Calculations on Sr2Al3Sn (R-3m) with r2SCAN yield a bare Drude plasma energy of 4.65 eV, a lowest bare plasma energy over all polarisations of 4.59 eV, a first (lowest) plasmon energy of 12.50 eV, a localized surface plasmon resonance quality factor −ε$_{1}$/ε$_{2}$ at 633 nm of 0.55, a solar absorptance α$_{s}$ (opaque) of 36 % and a T$_{lum}$ (film thickness 10 nm) of 27 %.
With r2SCAN, we obtain for YPt4Ga2 (P42/mnm) a density of states at the Fermi level of 0.32 per eV per atom.
With r2SCAN, we obtain for Na3AuO2 (Ibam) a minimum Au–O interatomic distance of 2.06 Å and a minimum Na–O interatomic distance of 2.37 Å.
Calculations on B2 IrGa with r2SCAN yield a minimum Ir–Ga interatomic distance of 2.62 Å.
Calculations on MgPtZn (Imma) with r2SCAN (remark: metallic, and in good metals electrons carry most of the heat) yield a B/G of 2.15, a longitudinal speed of sound of 4.60 km/s, a transverse wave speed c$_{T}$ of 2.47 km/s, an average elastic wave velocity v$_{m}$ of 2.75 km/s, a Debye temperature θ$_{D}$ of 325 K and a κ$_{min}$ of 0.83 W/(m·K).
With r2SCAN, we obtain for Zr$_{2}$FeCu (P4/mmm, #123) a principal component of the electric field gradient at the copper site of -0.49 ×10²¹ V/m², a copper electric field gradient (EFG) asymmetry parameter of 0.00, a magnitude of the Cu quadrupole coupling constant of 2.61 MHz and a highest pure quadrupole resonance frequency of copper of 1.31 MHz.
Calculations on ordered LaPd$_{2}$In$_{0.5}$Al$_{0.5}$ (P$\bar{3}$m1, #164) with r2SCAN yield a principal component of the electric field gradient at the lanthanum site of -8.81 ×10²¹ V/m², a lanthanum electric field gradient (EFG) asymmetry parameter of 0.00, a magnitude of the La quadrupole coupling constant of 43.9 MHz, a highest pure quadrupole resonance frequency of lanthanum of 9.40 MHz, a principal component of the electric field gradient at the indium site of 17.9 ×10²¹ V/m² and an indium electric field gradient (EFG) asymmetry parameter of 0.00.
Calculations on LiAgRuCl$_{6}$ (P$\bar{3}$1c, #163) with r2SCAN yield an in-plane (ab) electron effective mass of 4.9 m₀.